Calculated properties

Within LAK on r2SCAN geometries, a Zn atom (neighbours O at 1.93, 1.96, 2.02 and 2.19 Å; nearest metal In at 2.96 Å; 2.16 Å from the defect) at an O vacancy (charge +1; the missing O was bonded to 3 In and 1 Zn; nearest metals In at 2.1 Å, Zn at 2.2 Å, In at 2.2 Å, In at 2.6 Å and Ga at 3.3 Å) in In-Ga-Zn oxide (amorphous, 2:1:1 metal atomic ratio) (remark: a learned potential made the glass; it may ionize in a larger cell; this form is never the stable one in HSE06) is found to have a spin-up minus spin-down s-electron count in the atomic PAW sphere of 0.008 electrons, a p spin population ρp inside the atom's PAW sphere of 0.004 electrons and a spin-up minus spin-down d occupation in the atom's PAW sphere of 0.004 electrons.

An In atom (neighbours O at 2.05, 2.13, 2.18, 2.20 and 2.27 Å; H at 2.09 Å; nearest metal Zn at 3.02 Å; 2.09 Å from the defect) at interstitial H (charge 0; as H on metal; nearest metals Zn at 1.8 Å, Zn at 1.9 Å, In at 2.1 Å, Zn at 2.1 Å and In at 3.2 Å) in In-Ga-Zn oxide (amorphous, 5:1:6 metal atomic ratio) was studied in LAK on r2SCAN geometries (remark: a learned potential made the glass; the structure isn't a minimum in HSE06; this form is never the stable one in HSE06), where its spin-up minus spin-down s-electron count in the atomic PAW sphere equals -0.003 electrons, its p spin population ρp inside the atom's PAW sphere equals -0.002 electrons and its spin-up minus spin-down d occupation in the atom's PAW sphere equals 0.010 electrons.

A Ga atom (neighbours O at 1.84, 1.87, 1.88 and 1.92 Å; H at 1.96 Å; nearest metal Ga at 2.80 Å; 1.96 Å from the defect) at interstitial H (charge 0; as H on metal; nearest metals Zn at 1.7 Å, Ga at 2.0 Å, Zn at 2.3 Å, Ga at 2.5 Å and Ga at 3.4 Å) in In-Ga-Zn oxide (amorphous, 1:1:2 metal atomic ratio) was studied in LAK on r2SCAN geometries (remark: a learned potential made the glass; the structure isn't a minimum in HSE06; this form is never the stable one in HSE06), where its spin-up minus spin-down s-electron count in the atomic PAW sphere equals -0.007 electrons, its p spin population ρp inside the atom's PAW sphere equals -0.003 electrons and its spin-up minus spin-down d occupation in the atom's PAW sphere equals 0.015 electrons.

Within r2SCAN meta-GGA, an O atom (neighbours Ga at 1.89 Å (which has 4 O), Zn at 1.95 Å (3 O), Zn at 2.08 Å (4 O), In at 2.20 Å (6 O); 2.5 Å from the defect) at interstitial H (charge 0; as H on metal; nearest metals Zn at 1.7 Å, Zn at 1.9 Å, In at 2.7 Å, Ga at 2.9 Å and Ga at 3.1 Å) in a-InGaZnO4 cooled at a rate of 270 × 10¹² K/s (remark: a learned potential made the glass; the structure isn't a minimum in HSE06; this form is never the stable one in HSE06) is found to have a spin-up minus spin-down s-electron count in the atomic PAW sphere of 0.001 electrons and a p spin population ρp inside the atom's PAW sphere of 0.051 electrons.

An H atom (neighbours Zn at 1.69 Å (which has 4 O), In at 2.06 Å (5 O); nearest O at 2.23 and 2.48 Å) with the most spin in its sphere at interstitial H (charge 0; as H on metal; nearest metals Zn at 1.7 Å, In at 2.1 Å, In at 2.5 Å, Zn at 2.9 Å and Zn at 3.0 Å) in amorphous ternary oxide containing indium and zinc in a mole ratio of 1 to 2 was studied in r2SCAN meta-GGA (remark: a learned potential made the glass; the structure isn't a minimum in HSE06; this form is never the stable one in HSE06), where its spin-up minus spin-down s-electron count in the atomic PAW sphere equals 0.162 electrons.

An O atom (neighbours Ga at 1.84 Å (which has 3 O), Zn at 1.94 Å (4 O), In at 2.07 Å (5 O); 2.95 Å from the defect) at an O vacancy holding one H (charge 0; as H on metal; the missing O was bonded to 3 Ga; nearest metals Ga at 1.8 Å, Ga at 1.8 Å, Ga at 2.0 Å, Ga at 3.5 Å and Zn at 3.5 Å) in In-Ga-Zn oxide (amorphous, 1:3:2 metal atomic ratio) was studied in HSE06 on r2SCAN geometries (remark: a learned potential made the glass; it may ionize in a larger cell; this form is never the stable one in HSE06), where its spin-up minus spin-down s-electron count in the atomic PAW sphere equals 0.006 electrons and its p spin population ρp inside the atom's PAW sphere equals 0.041 electrons.

A Zn atom (neighbours O at 1.84, 1.91 and 1.99 Å; nearest metal Ga at 2.73 Å; 2.0 Å from the defect) at an O vacancy (charge +1; the missing O was bonded to 1 In, 1 Ga and 1 Zn; nearest metals In at 1.9 Å, Zn at 2.0 Å, Ga at 2.6 Å, Ga at 3.7 Å and Ga at 3.9 Å) in In-Ga-Zn oxide (amorphous, 1:2:1 metal atomic ratio) was studied in LAK on r2SCAN geometries (remark: a learned potential made the glass; this form is never the stable one in HSE06), where its spin-up minus spin-down s-electron count in the atomic PAW sphere equals -0.007 electrons, its p spin population ρp inside the atom's PAW sphere equals 0.006 electrons and its spin-up minus spin-down d occupation in the atom's PAW sphere equals 0.030 electrons.

Within r2SCAN meta-GGA, a Ga atom (neighbours O at 1.81, 1.86, 1.86 and 1.86 Å; nearest metal Ga at 2.78 Å; 4.67 Å from the defect) at an O vacancy (charge +1; the missing O was bonded to 3 Ga; nearest metals Ga at 1.7 Å, Ga at 2.5 Å, Ga at 2.6 Å, Ga at 3.6 Å and Ga at 3.6 Å) in amorphous Ga2O3 (remark: a learned potential made the glass; this form is never the stable one in HSE06) is found to have a spin-up minus spin-down s-electron count in the atomic PAW sphere of 0.003 electrons, a p spin population ρp inside the atom's PAW sphere of 0.002 electrons and a spin-up minus spin-down d occupation in the atom's PAW sphere of 0.001 electrons.

A Ga atom (neighbours O at 1.78, 1.82 and 1.84 Å; nearest metal Ga at 2.62 Å; 5.09 Å from the defect) at an O vacancy (charge +1; the missing O was bonded to 1 Ga and 3 Zn; nearest metals Zn at 2.1 Å, Zn at 2.2 Å, Zn at 2.5 Å, Ga at 2.5 Å and Ga at 3.1 Å) in In-Ga-Zn oxide (amorphous, 1:3:6 metal atomic ratio) was studied in HSE06 on r2SCAN geometries (remark: a learned potential made the glass; this form is never the stable one in HSE06), where its spin-up minus spin-down s-electron count in the atomic PAW sphere equals 0.039 electrons, its p spin population ρp inside the atom's PAW sphere equals 0.091 electrons and its spin-up minus spin-down d occupation in the atom's PAW sphere equals 0.023 electrons.

An O atom (neighbours Ga at 1.81 Å (which has 3 O), In at 2.05 Å (6 O), In at 2.11 Å (5 O); 2.64 Å from the defect) at an O vacancy (charge +1; the missing O was bonded to 1 In, 1 Ga and 1 Zn; nearest metals Ga at 1.7 Å, Zn at 1.9 Å, In at 2.1 Å, In at 3.2 Å and Ga at 3.3 Å) in amorphous In-Ga-Zn oxide (In:Ga:Zn = 4:2:3) was studied in r2SCAN meta-GGA (remark: a learned potential made the glass; this form is never the stable one in HSE06), where its spin-up minus spin-down s-electron count in the atomic PAW sphere equals 0.005 electrons and its p spin population ρp inside the atom's PAW sphere equals 0.071 electrons.

Within HSE06 on r2SCAN geometries, an In atom (neighbours O at 2.12, 2.13, 2.20 and 2.21 Å; nearest metal Zn at 3.02 Å; 1.86 Å from the defect) with the most spin in its sphere at an O vacancy (charge +1; the missing O was bonded to 2 In and 1 Zn; nearest metals In at 1.9 Å, In at 2.0 Å, Zn at 2.1 Å, Zn at 3.4 Å and Zn at 3.4 Å) in amorphous In-Zn oxide (In:Zn = 1:1) (remark: a learned potential made the glass; it may ionize in a larger cell; this form is never the stable one in HSE06) is found to have a spin-up minus spin-down s-electron count in the atomic PAW sphere of 0.114 electrons, a p spin population ρp inside the atom's PAW sphere of 0.069 electrons and a spin-up minus spin-down d occupation in the atom's PAW sphere of 0.004 electrons.

A Zn atom (neighbours O at 1.97, 1.98, 1.99 and 2.04 Å; H at 1.76 Å; nearest metal Zn at 2.77 Å; 1.76 Å from the defect) at interstitial H (charge 0; as H on metal; nearest metals Zn at 1.8 Å, Zn at 1.8 Å, Zn at 2.4 Å, Zn at 3.0 Å and Zn at 3.1 Å) in amorphous ternary oxide containing indium and zinc in a mole ratio of 1 to 3 was studied in r2SCAN meta-GGA (remark: a learned potential made the glass; the structure isn't a minimum in HSE06; this form is never the stable one in HSE06), where its spin-up minus spin-down s-electron count in the atomic PAW sphere equals -0.012 electrons, its p spin population ρp inside the atom's PAW sphere equals -0.006 electrons and its spin-up minus spin-down d occupation in the atom's PAW sphere equals 0.080 electrons.

Within r2SCAN meta-GGA, an O atom (neighbours Zn at 1.98 Å (which has 3 O), In at 2.09 Å (5 O), In at 2.16 Å (6 O), In at 2.23 Å (4 O); 2.53 Å from the defect) at an O vacancy holding one H (charge 0; as H on metal; the missing O was bonded to 2 In and 2 Zn; nearest metals Zn at 1.9 Å, In at 2.0 Å, Zn at 2.0 Å, In at 2.5 Å and In at 3.5 Å) in In-Ga-Zn oxide (amorphous, 2:1:3 metal atomic ratio) (remark: a learned potential made the glass; it may ionize in a larger cell; this form is never the stable one in HSE06) is found to have a spin-up minus spin-down s-electron count in the atomic PAW sphere of 0.005 electrons and a p spin population ρp inside the atom's PAW sphere of 0.041 electrons.

An In atom (neighbours O at 2.03, 2.07, 2.09, 2.21 and 2.28 Å; nearest metal Zn at 2.93 Å; 2.31 Å from the defect) at an O vacancy (charge +1; the missing O was bonded to 1 In and 2 Ga; nearest metals Ga at 1.8 Å, Ga at 2.0 Å, In at 2.3 Å, Ga at 3.4 Å and Zn at 3.6 Å) in In-Ga-Zn oxide (amorphous, 2:3:1 metal atomic ratio) was studied in HSE06 on r2SCAN geometries (remark: a learned potential made the glass; this form is never the stable one in HSE06), where its spin-up minus spin-down s-electron count in the atomic PAW sphere equals 0.005 electrons, its p spin population ρp inside the atom's PAW sphere equals 0.002 electrons and its spin-up minus spin-down d occupation in the atom's PAW sphere equals 0.003 electrons.

An O atom (neighbours In at 2.10 Å (which has 5 O), In at 2.12 Å (5 O), In at 2.24 Å (6 O), In at 2.49 Å (5 O); 2.94 Å from the defect) at an O vacancy (charge +1; the missing O was bonded to 3 In; nearest metals In at 2.1 Å, In at 2.4 Å, In at 3.2 Å, In at 3.3 Å and Ga at 3.5 Å) in In-Ga-Zn oxide (amorphous, 3:2:1 metal atomic ratio) was studied in r2SCAN meta-GGA (remark: a learned potential made the glass; it may ionize in a larger cell; this form is never the stable one in HSE06), where its spin-up minus spin-down s-electron count in the atomic PAW sphere equals 0.009 electrons and its p spin population ρp inside the atom's PAW sphere equals 0.020 electrons.

A Zn atom (neighbours O at 1.97, 1.98, 2.01 and 2.04 Å; H at 1.82 Å; nearest metal Zn at 2.82 Å; 1.82 Å from the defect) at interstitial H (charge 0; as H on metal; nearest metals Zn at 1.8 Å, Zn at 1.8 Å, Zn at 2.7 Å, Zn at 2.9 Å and Zn at 2.9 Å) in amorphous ternary oxide containing gallium and zinc in a mole ratio of 1 to 5 was studied in HSE06 on r2SCAN geometries (remark: a learned potential made the glass; this form is never the stable one in HSE06), where its spin-up minus spin-down s-electron count in the atomic PAW sphere equals -0.011 electrons, its p spin population ρp inside the atom's PAW sphere equals -0.001 electrons and its spin-up minus spin-down d occupation in the atom's PAW sphere equals 0.065 electrons.

An O atom (neighbours In at 2.05 Å (which has 4 O), In at 2.16 Å (6 O), In at 2.16 Å (5 O); 3.52 Å from the defect) at an O vacancy (charge +1; the missing O was bonded to 4 In; nearest metals In at 1.9 Å, In at 2.2 Å, In at 2.3 Å, In at 2.6 Å and In at 3.6 Å) in amorphous In2O3 was studied in HSE06 on r2SCAN geometries (remark: a learned potential made the glass; it may ionize in a larger cell; this form is never the stable one in HSE06), where its spin-up minus spin-down s-electron count in the atomic PAW sphere equals 0.002 electrons and its p spin population ρp inside the atom's PAW sphere equals 0.042 electrons.

Within r2SCAN meta-GGA, a Zn atom (neighbours O at 1.93, 1.99 and 2.01 Å; nearest metal Zn at 2.69 Å; 2.11 Å from the defect) at an O vacancy holding one H (charge 0; as H on metal; the missing O was bonded to 1 Ga and 2 Zn; nearest metals Ga at 1.8 Å, Zn at 1.9 Å, Zn at 2.1 Å, Zn at 3.0 Å and Ga at 3.4 Å) in amorphous ternary oxide containing gallium and zinc in a mole ratio of 1 to 2 (remark: a learned potential made the glass; this form is never the stable one in HSE06) is found to have a spin-up minus spin-down s-electron count in the atomic PAW sphere of 0.024 electrons, a p spin population ρp inside the atom's PAW sphere of 0.040 electrons and a spin-up minus spin-down d occupation in the atom's PAW sphere of 0.022 electrons.